Compound  Symmetry  Theory  Remark  Result
TiCu<sub>2</sub>Zn  Fm-3m  r2SCAN-L  -  ΔH<sub>f</sub> -0.16 eV per atom
Rb<sub>2</sub>TiBr<sub>6</sub> (rubidium hexabromotitanate(IV))  I4/m  PBEsol  without LO-TO splitting  highest Γ-point phonon frequency 248 cm⁻¹